DFT results

Task: estimate the r2SCAN meta-GGA result for RbLaPdO3 (C2/m).
Answer: mean electron effective mass 0.49 m_e